Calculated properties

Task: estimate the DFT (r2SCAN) result for Ge2ON2 (Cmc21).
Answer: square of the largest thickness-shear coupling factor k 3.4 %, largest thin-film piezoelectric coefficient e_31,f 0.45 C m⁻² and largest piezoelectric energy harvesting (PEH) figure of merit 3.4 GPa

Q: What does DFT (r2SCAN) give for Pb₃ZrTi₂O₉ (Pmm2)?
A: The square of the largest thickness-shear coupling factor k is 53.9 %, the largest thin-film piezoelectric coefficient e_31,f is 5.31 C m⁻² and the largest piezoelectric energy harvesting (PEH) figure of merit is 38.5 GPa.

Task: estimate the DFT (r2SCAN) result for Bi2Cu2O2TeSe (P4mm).
Answer: square of the largest thickness-shear coupling factor k 0.2 %, largest thin-film piezoelectric coefficient e_31,f 0.10 C m⁻² and largest piezoelectric energy harvesting (PEH) figure of merit 0.01 GPa

Q: What does r²SCAN+rVV10 and r²SCAN give for BiInSe₂ (R3m)?
A: The square of the largest thickness-shear coupling factor k is 12.9 %, the largest thin-film piezoelectric coefficient e_31,f is 0.76 C m⁻² and the largest piezoelectric energy harvesting (PEH) figure of merit is 0.9 GPa.

Q: What does r²SCAN+U and PBEsol+U give for Ca3Mn2O7 (Cmc21)?
A: The square of the largest thickness-shear coupling factor k is 0.3 %, the largest thin-film piezoelectric coefficient e_31,f is 0.32 C m⁻² and the largest piezoelectric energy harvesting (PEH) figure of merit is 0.4 GPa.

Task: estimate the DFT (r2SCAN) result for K₂LiBO₃ (C2).
Answer: square of the largest thickness-shear coupling factor k 1.5 %, largest thin-film piezoelectric coefficient e_31,f 0.20 C m⁻² and largest piezoelectric energy harvesting (PEH) figure of merit 0.53 GPa

Q: What does DFT (r2SCAN) give for CaB5O7F3 (Cmc21)?
A: The square of the largest thickness-shear coupling factor k is 3.1 %, the largest thin-film piezoelectric coefficient e_31,f is 0.19 C m⁻² and the largest piezoelectric energy harvesting (PEH) figure of merit is 0.67 GPa.

Q: What does DFT (r2SCAN) give for K₃SbO₃ (P2₁3)?
A: The square of the largest thickness-shear coupling factor k is 0.7 %, the largest thin-film piezoelectric coefficient e_31,f is 0.07 C m⁻² and the largest piezoelectric energy harvesting (PEH) figure of merit is 0.09 GPa.

Q: What does r²SCAN+rVV10 and r²SCAN give for indium sulphide (Cc)?
A: The square of the largest thickness-shear coupling factor k is 5.3 %, the largest thin-film piezoelectric coefficient e_31,f is 0.35 C m⁻² and the largest piezoelectric energy harvesting (PEH) figure of merit is 1.2 GPa.

Q: What does r²SCAN+rVV10 and r²SCAN give for TeSe2 (P1)?
A: The square of the largest thickness-shear coupling factor k is 42.6 %, the largest thin-film piezoelectric coefficient e_31,f is 1.30 C m⁻² and the largest piezoelectric energy harvesting (PEH) figure of merit is 7.4 GPa.

Q: What does DFT (r2SCAN) give for calcium monophosphide (P6̄m2)?
A: The square of the largest thickness-shear coupling factor k is 2.4 %, the largest thin-film piezoelectric coefficient e_31,f is 0.38 C m⁻² and the largest piezoelectric energy harvesting (PEH) figure of merit is 1.6 GPa.

Q: What does r²SCAN+U and HSE06 give for La₃MoO₇ (P2₁2₁2₁)?
A: The square of the largest thickness-shear coupling factor k is 0.1 %, the largest thin-film piezoelectric coefficient e_31,f is 0.19 C m⁻² and the largest piezoelectric energy harvesting (PEH) figure of merit is 0.2 GPa.

Q: What does r²SCAN+rVV10 and HSE06 give for Mg₄MnSe₅ (Cm)?
A: The square of the largest thickness-shear coupling factor k is 3.4 %, the largest thin-film piezoelectric coefficient e_31,f is 0.24 C m⁻² and the largest piezoelectric energy harvesting (PEH) figure of merit is 0.94 GPa.

Task: estimate the DFT (r2SCAN) result for YAgMgF6 (P42nm).
Answer: square of the largest thickness-shear coupling factor k 0.5 %, largest thin-film piezoelectric coefficient e_31,f 0.13 C m⁻² and largest piezoelectric energy harvesting (PEH) figure of merit 0.3 GPa

Task: estimate the r²SCAN+rVV10 and r²SCAN result for Zn₂SnSe₄ (I4̄).
Answer: square of the largest thickness-shear coupling factor k 1.0 %, largest thin-film piezoelectric coefficient e_31,f 0.19 C m⁻² and largest piezoelectric energy harvesting (PEH) figure of merit 0.4 GPa

Task: estimate the DFT (r2SCAN) result for ordered Cd₀.₅Zn₀.₅O (Cmc2₁).
Answer: square of the largest thickness-shear coupling factor k 14.5 %, largest thin-film piezoelectric coefficient e_31,f 1.29 C m⁻² and largest piezoelectric energy harvesting (PEH) figure of merit 14.1 GPa

Q: What does DFT (r2SCAN) give for CaAlAsO (P6₃mc)?
A: The square of the largest thickness-shear coupling factor k is 4.6 %, the largest thin-film piezoelectric coefficient e_31,f is 0.59 C m⁻² and the largest piezoelectric energy harvesting (PEH) figure of merit is 3.7 GPa.

Q: What does r²SCAN+rVV10 and r²SCAN give for ZnInAsSe (R3m)?
A: The square of the largest thickness-shear coupling factor k is 0.1 %, the largest thin-film piezoelectric coefficient e_31,f is 0.07 C m⁻² and the largest piezoelectric energy harvesting (PEH) figure of merit is 0 GPa.

Task: estimate the DFT (r2SCAN) result for Zr2RuPtSb2 (I-42d).
Answer: square of the largest thickness-shear coupling factor k 1.0 %, largest thin-film piezoelectric coefficient e_31,f 0.49 C m⁻² and largest piezoelectric energy harvesting (PEH) figure of merit 1.2 GPa

Task: estimate the DFT (r2SCAN) result for Na3VO3S (R3c).
Answer: square of the largest thickness-shear coupling factor k 0.7 %, largest thin-film piezoelectric coefficient e_31,f 0.11 C m⁻² and largest piezoelectric energy harvesting (PEH) figure of merit 0.21 GPa

Task: estimate the DFT (r2SCAN) result for La₄Cu₄O₄Se₃S (P4mm).
Answer: square of the largest thickness-shear coupling factor k 0.1 %, largest thin-film piezoelectric coefficient e_31,f 0.06 C m⁻² and largest piezoelectric energy harvesting (PEH) figure of merit 0.02 GPa

Q: What does r²SCAN+rVV10 and r²SCAN give for ZnBeTe2 (Cm)?
A: The square of the largest thickness-shear coupling factor k is 0.3 %, the largest thin-film piezoelectric coefficient e_31,f is 0.10 C m⁻² and the largest piezoelectric energy harvesting (PEH) figure of merit is 0.13 GPa.

Task: estimate the r²SCAN+rVV10 and r²SCAN result for CuAlP₂Se₆ (R3).
Answer: square of the largest thickness-shear coupling factor k 0.4 %, largest thin-film piezoelectric coefficient e_31,f 0.15 C m⁻² and largest piezoelectric energy harvesting (PEH) figure of merit 0.23 GPa

Task: estimate the r²SCAN+rVV10 and r²SCAN result for dilithium tartrate (Cc).
Answer: square of the largest thickness-shear coupling factor k 3.5 %, largest thin-film piezoelectric coefficient e_31,f 0.30 C m⁻² and largest piezoelectric energy harvesting (PEH) figure of merit 2.4 GPa

Q: What does r²SCAN+rVV10 and r²SCAN give for ZnIn₂TeSe₃ (P1)?
A: The square of the largest thickness-shear coupling factor k is 1.8 %, the largest thin-film piezoelectric coefficient e_31,f is 0.22 C m⁻² and the largest piezoelectric energy harvesting (PEH) figure of merit is 0.48 GPa.

Task: estimate the DFT (r2SCAN) result for Cu₂ZnGeTeS₃ (Cm).
Answer: square of the largest thickness-shear coupling factor k 0.1 %, largest thin-film piezoelectric coefficient e_31,f 0.07 C m⁻² and largest piezoelectric energy harvesting (PEH) figure of merit 0.1 GPa

Task: estimate the DFT (r2SCAN) result for Cu₃PSe₂S₂ (Pmn2₁).
Answer: square of the largest thickness-shear coupling factor k 0.2 %, largest thin-film piezoelectric coefficient e_31,f 0.14 C m⁻² and largest piezoelectric energy harvesting (PEH) figure of merit 0.18 GPa

Q: What does r²SCAN+rVV10 and r²SCAN give for ordered Mg₀.₈Zn₀.₂Se (R3m)?
A: The square of the largest thickness-shear coupling factor k is 2.3 %, the largest thin-film piezoelectric coefficient e_31,f is 0.23 C m⁻² and the largest piezoelectric energy harvesting (PEH) figure of merit is 0.8 GPa.

Task: estimate the DFT (r2SCAN) result for Ba₄Ti₃O₁₀ (Fmm2).
Answer: square of the largest thickness-shear coupling factor k 59.0 %, largest thin-film piezoelectric coefficient e_31,f 4.79 C m⁻² and largest piezoelectric energy harvesting (PEH) figure of merit 35.4 GPa

Q: What does DFT (r2SCAN) give for Mg₂GaPN₄ (Pmn2₁)?
A: The square of the largest thickness-shear coupling factor k is 7.7 %, the largest thin-film piezoelectric coefficient e_31,f is 1.15 C m⁻² and the largest piezoelectric energy harvesting (PEH) figure of merit is 15.4 GPa.

Task: estimate the r²SCAN and HSE06 result for GdY₃O₆ (C2).
Answer: square of the largest thickness-shear coupling factor k 0.0 %, largest thin-film piezoelectric coefficient e_31,f 0.01 C m⁻² and largest piezoelectric energy harvesting (PEH) figure of merit 0 GPa

Task: estimate the DFT (r2SCAN) result for wurtzstannite copper cadmium germanium sulfide.
Answer: square of the largest thickness-shear coupling factor k 1.2 %, largest thin-film piezoelectric coefficient e_31,f 0.30 C m⁻² and largest piezoelectric energy harvesting (PEH) figure of merit 0.9 GPa